RuPbTeO6 in P312, trigonal, under an applied pressure of 10 GPa / vdW-DF2 / largest spin moment on one atom: 1.379 μB
Mn2YBiO6 in R3, on the lattice of Mg2YBiO6 / PBEsol+U / largest spin moment on one atom: 4.216 μB
LiRuF6 (lithium ruthenium fluoride) in P312, trigonal, biaxially strained by +2.4% in the (0001) plane, cell otherwise fixed / PBEsol / largest spin moment on one atom: 1.718 μB / energy relative to the unstrained cell: 2.457 meV/atom / mean in-plane stress, positive in tension: 1.267 GPa
CuCrSe2 (copper chromium selenide) in R3m, rhombohedral / HSE06 / largest spin moment on one atom: 3.146 μB
CoSnCl5F in P1, at 2 GPa / PBEsol / largest spin moment on one atom: 2.417 μB
CaNiO2 (calcium nickel oxide) in Cmcm, orthorhombic / MS1 / largest spin moment on one atom: 0.000 μB
TaCrSrBaO6 in F-43m, cubic, under an applied pressure of 8 GPa / AM05 (remark: not the ground state) / largest spin moment on one atom: 2.532 μB
VGaF6 (vanadium gallium fluoride) in R-3, rhombohedral, +2.25% (0001) biaxial strain / LDA+U / largest spin moment on one atom: 1.844 μB
MnHgCl2 (manganese mercury chloride) in C2/m, monoclinic, +1.6% (010) biaxial strain / SOGGA11-X / largest spin moment on one atom: 4.577 μB
V4In3 in P6/mmm, on the lattice of Ti4In3 / optB88-vdW (remark: doubtful) / largest spin moment on one atom: 1.567 μB
Na2MnSnBr6 (sodium manganese tin bromide) in R3, rhombohedral / r²SCAN / largest spin moment on one atom: 4.601 μB
AgCuF6 (silver copper fluoride) in R-3, rhombohedral, +1.2% (11-20) biaxial strain / PBEsol / largest spin moment on one atom: 0.591 μB / energy relative to the unstrained cell: 0.971 meV/atom / mean in-plane stress, positive in tension: 0.957 GPa
Y2NiGeO6 in R-3, rhombohedral / MS1 / largest spin moment on one atom: 1.680 μB
CoGa2Se4 (cobalt gallium selenide) in I-42m, tetragonal / LDA / largest spin moment on one atom: 1.911 μB
orthorhombic CuGeO3, -1% (001) biaxial strain / PBEsol+SOC (remark: not the ground state) / largest spin moment on one atom: 0.610 μB / largest orbital moment on one atom, in size: 0.055 μB
SrCaTi2F10 in C2 / HLE17 / largest spin moment on one atom: 0.952 μB
CuNiO2 (copper nickel oxide) in C2/m, monoclinic, biaxially strained by +1% in the (001) plane, cell otherwise fixed / r²SCAN (remark: doubtful) / largest spin moment on one atom: 1.565 μB / energy relative to the unstrained cell: 2.421 meV/atom / mean in-plane stress, positive in tension: 3.990 GPa
Eu2FeH6 in Fm-3m / N12 / largest spin moment on one atom: 6.659 μB
OsHBr6 in C2/m, monoclinic, under an applied pressure of 2 GPa / LDA / largest spin moment on one atom: 1.123 μB
Sr2RuAlO6 (strontium ruthenium aluminum oxide) in Fm-3m, cubic / SCAN+rVV10 (remark: not the ground state) / largest spin moment on one atom: 1.927 μB
ZnMn3S2Te2 in Pm, monoclinic, +1.2% [001]/[010] shear strain / HLE16 / largest spin moment on one atom: 4.574 μB
AgErS2 in R-3m, on the lattice of KErS2 / HSEsol / largest spin moment on one atom: 2.999 μB
Cs2MnI5Br in I4mm / HSE06 / largest spin moment on one atom: 3.934 μB
VCuNi intermetallic in P-6m2, hexagonal, cell parameters taken from VPtNi / LDA (remark: doubtful) / largest spin moment on one atom: 0.000 μB